HSE06-D3(BJ)//r2SCAN+rVV10 gives the reaction O-AlMe2* + glycol → O-AlMe(OCH2CH2OH)* + CH4 (co-reactant's ligand exchange; following O-H* + AlMe3 → O-AlMe2* + CH4; the grafted Al is bonded to one O and one OH of the surface) on α-cristobalite SiO<sub>2</sub>(101) surface with 4.9 single silanol groups/nm² (1.63 nm² cell) (remark: not checked against measurements) a reaction energy (from the separated reactants to the separated products) of -1.57 eV, a reaction energy (from the separated reactants to the separated products, at the best site found) of -2.26 eV, a reaction energy (from the separated reactants to the adsorbed products, before desorption) of -1.70 eV and a desorption energy of the gaseous product of 0.14 eV.